[LC-ωPBE-D3(BJ)/SMD//B3LYP-D4 with no outer waters] the aqueous conversion of [Sc(NH3)(H2O)7]³⁺ (square antiprismatic, singlet) to [Sc(NH3)(H2O)5]³⁺ (octahedral, singlet), balanced by liquid water (remark: not checked against measurements): standard Gibbs energy change at 25 °C = -21.6 kJ mol⁻¹
[LC-ωPBE-D3(BJ)/SMD//B3LYP-D4 with no outer waters and a literature proton hydration energy] dissociation of protonated C3H4N2 in water (C3H5N2⁺ ⇌ C3H4N2 + H⁺), ligand, in any protonation state: imidazole (remark: the same calculation in ωB97M-V/SMD missed its lab check; the method's mean absolute error on like measurements is 3.8 log units): pKa value at 25 °C = 7.9
[HSE06 on r2SCAN+rVV10 geometries] polar Pca2₁ phase of ZrO2 with 6.25 cat.% Y and 6.25 cat.% Nb, (001) film, equibiaxial strain -2%, one SQS realization, cell contents Zr28Y2Nb2O64 (remark: not checked against measurements): calculated VBM–CBM gap (counting any defect levels) = 4.71 eV
[RPBE//r2SCAN+rVV10] hydroxylated α-Al2O3(0001), with 15.3 bridging OH per nm², reaction O-H* + Ta(NMe2)5 → O-Ta(NMe2)4* + HNMe2 (first ligand exchange), 1.37 nm² cell (remark: r2SCAN+rVV10 missed its lab check on barriers): activation energy with respect to the adsorbed reactant = 2.57 eV, transition-state energy relative to the separated reactants = 3.13 eV, barrier for the back reaction of the adsorbed products = 0.27 eV
[r2SCAN meta-GGA] InGaZnO4 in a low-density amorphous state at 5.24 g/cm³, O atom (neighbours Ga at 1.84 Å (which has 4 O), Zn at 1.88 Å (3 O), In at 2.15 Å (5 O); 2.98 Å from the defect) at an O vacancy (charge +2; the missing O was bonded to 1 In, 1 Ga and 1 Zn; nearest metals In at 2.2 Å, Zn at 2.2 Å, Ga at 2.8 Å, Zn at 3.1 Å and In at 3.5 Å) (remark: not checked against measurements; a learned potential made the glass; includes a lasting rearrangement of the glass; without the cell's charged background, about 0.2 eV higher per unit of positive charge; with the core hole its sign may differ): O 1s BE shift (initial state only) vs. mean O BE of the defect-free film = 0.34 eV, initial-state oxygen 1s core-electron binding energy minus that of the same atom without the defect = 0.51 eV
[r2SCAN-D4//ωB97X-D3(BJ)] the gas-phase ion-pair formation e⁻ + Nb(NtBu)Cl → Nb(NtBu)⁺ + Cl⁻ + e⁻ (remark: not checked against measurements): 0 K thermochemical limit for the reaction = 7.63 eV
[r2SCAN+rVV10] hexafluorobutadiene adsorbed on Ru(0001), with a quarter layer of O in hcp hollows (2×2), adsorbed without dissociation, 0.99/nm² (remark: not checked against measurements; at best metastable, as a reacted form is lower in r2SCAN+rVV10; a bond of the surface opens): ΔE_ads (negative means binding) = -2.32 eV
[PBE0-D3(BJ)/SMD//B3LYP-D4] aqueous Ge–Si oxidation reaction between H2O2 and the GeH3–SiH3 molecular cluster model of SiGe, extra explicit H2O: 3, etchant: 1 mol/L, reaction type: multistep oxidation (remark: this method missed its lab check; in ωB97M-V/SMD it lies below a neighboring minimum, so is no barrier from that side): Gibbs free energy of the first transition state (Si-O bond formation and 2 H transfers) relative to the separated reactants at 25 °C = 92.8 kJ mol⁻¹
[transition-state theory on HSE06-D3(BJ)//r2SCAN+rVV10 with a CCSD(T) cluster correction] SiO2(0001) (α-quartz, 9.7 geminal SiOH/nm²), etch step (*O)2SiF2 + CF2(g) → (*O)SiF2-CF2-*O (CF2 inserting into the Si-O back bond), lateral cell size: 1.44 nm² (remark: r2SCAN+rVV10 missed its lab check on barriers; a higher saddle may lie on the way): log₁₀[r(1 Torr, 25 °C)/s⁻¹] for reaction from the gas phase (r per free site) = -20.8, log₁₀[r(1 Torr, 250 °C)/s⁻¹] for reaction from the gas phase (r per free site) = -11.8, log₁₀[r(1 Torr, 600 °C)/s⁻¹] for reaction from the gas phase (r per free site) = -6.9, base-10 logarithm of the first-order rate constant in s⁻¹ for reaction of the adsorbed reactant at 25 °C = -16.6, base-10 logarithm of the first-order rate constant in s⁻¹ for reaction of the adsorbed reactant at 250 °C = -4.9, base-10 logarithm of the first-order rate constant in s⁻¹ for reaction of the adsorbed reactant at 600 °C = 1.3
[r2SCAN+SOC + Boltzmann transport with a constant mean free path] SrGa2 (P6/mmm), r2SCAN structure (remark: not checked against measurements): transverse orbital magnetoresistance Δρ/ρ at Bλ = 100 T nm (averaged over three axes) = 0.43 %, transverse orbital magnetoresistance Δρ/ρ at Bλ = 1000 T nm (averaged over three axes) = 18 %, ordinary (orbital) longitudinal magnetoresistance averaged over three axes at a field–mean-free-path product of 100 T nm = 0.091 %, ordinary (orbital) longitudinal magnetoresistance averaged over three axes at a field–mean-free-path product of 1000 T nm = 4.3 %
[HSE06 on r2SCAN geometries] amorphous In-Ga-Zn-O (In:Ga:Zn = 1:3:6), O atom (bonded to 1 Ga and 3 Zn; 3.69 Å from the defect) at interstitial H (charge -1; as a hydroxyl; nearest metals Ga at 2.3 Å, Zn at 2.4 Å, Zn at 2.7 Å, Zn at 2.8 Å and In at 3.0 Å) (remark: such values missed their lab check; a learned potential made the glass; metals trap two of the electrons, and in HSE06 such forms are almost never as stable as charge +1): ¹⁷O QCC (C_Q) = -1.59 MHz
[optB88-vdW//rev-vdW-DF2] the reaction Rh(CH2CHCH2)* + H* → Rh* + CH3CHCH2* on Si-terminated MnP-type RhSi(011) (axes b < a < c) (remark: this method puts whole depositions too far uphill): reaction energy with each species adsorbed separately = 0.68 eV